InGa2PSb2 [P3m1], (11-20) surface, 8.7 Å film by PBE -> E_vac − E_CBM 3.92 eV
Ga4TeSe3 [P2/m], sheet, 1 layer by PBEsol+D3(BJ) (remark: doubtful) -> E_vac − E_CBM 3.64 eV
ordered GaSe0.5S0.5 [P-3m1], atomically thin sheet, 2 ML by PBE+D3(BJ) -> E_vac − E_CBM 4.04 eV
1T-HfSe2 [P-3m1], atomically thin sheet, 4 ML by revPBE -> E_vac − E_CBM 5.02 eV